formula  system  functional  remark  areal density of contacts between nitrogen in the film and silicon in the electrode [per nm²]  d_min(N_film–Si_electrode) [Å]  mean interfacial bond length between film N and electrode Si [Å]  areal density of contacts between nitrogen in the film and molybdenum in the electrode [per nm²]  d_min(N_film–Mo_electrode) [Å]  mean interfacial bond length between film N and electrode Mo [Å]
a shorted capacitor of wurtzite AlN (0001) between MoSi2(110) electrodes  8 cation planes thick, tetragonal MoSi2 strained to fit the film, abrupt single-domain model, at the interface that the polarization points away from  r2SCAN+rVV10  not checked against measurements; an electrode reconstructed  6.7  1.80  1.82  5.3  2.37  2.41